According to r2SCAN, cubic cadmium telluride (space group F$\bar{4}$3m, #216) (in tension along [110], other stresses relaxed) has a bond distance r_Cd–Te (bond with the largest elongation, ε$_{tensile}$ = 12.5%) of 2.934 Å, a bond distance r_Cd–Te (bond with the largest elongation, ε$_{tensile}$ = 15%) of 2.959 Å, a bond distance r_Cd–Te (bond with the largest elongation, ε$_{tensile}$ = 17.5%) of 2.985 Å, a bond distance r_Cd–Te (bond with the largest elongation, ε$_{tensile}$ = 20%) of 3.011 Å, a bond distance r_Cd–Te (bond with the largest elongation, ε$_{tensile}$ = 22.5%) of 3.035 Å and a bond distance r_Cd–Te (bond with the largest elongation, ε$_{tensile}$ = 23.8%) of 3.047 Å.